Calculations on V_O near the interface of amorphous Al₂O₃ deposited on monolayer WSe₂ (d = 4.8 Å from interface 1 into a-Al₂O₃, local coordination 3 × Al) with HSE06+D3(BJ) (remark: one site in one model; one charge is only metastable; includes a wider rearrangement of the stack; a lower structure may be missing; this method missed its lab check) yield a thermodynamic charge transition level ε(+2/+1) relative to the valence band maximum of monolayer WSe₂ of 1.82 eV, a thermodynamic (+2/+1) charge-state transition level below the CB minimum of single-layer WSe₂ of -0.07 eV, a +2/+1 trap level above the valence band edge of amorphous Al₂O₃ of 4.15 eV and a separation between the amorphous Al₂O₃ conduction-band edge and the +2/+1 trap level, EC − Et of 1.29 eV.

With HSE06+D3(BJ), we obtain for V_O near the interface of amorphous HfO₂ deposited on monolayer WSe₂ (d = 2.5 Å from interface 1 into a-HfO₂, local coordination 3 × Hf) (remark: one site in one model; one charge is only metastable; the defect moves or rebonds away from this site; a lower structure may be missing; this method missed its lab check) a thermodynamic charge transition level ε(+2/+1) relative to the valence band maximum of monolayer WSe₂ of 2.28 eV, a thermodynamic (+2/+1) charge-state transition level below the CB minimum of single-layer WSe₂ of -0.53 eV, a +2/+1 trap level above the valence band edge of amorphous HfO₂ of 4.64 eV, a separation between the amorphous HfO₂ conduction-band edge and the +2/+1 trap level, EC − Et of 0.92 eV, a thermodynamic charge transition level ε(+2/0) relative to the valence band maximum of monolayer WSe₂ of 1.91 eV and a thermodynamic (+2/0) charge-state transition level below the CB minimum of single-layer WSe₂ of -0.17 eV.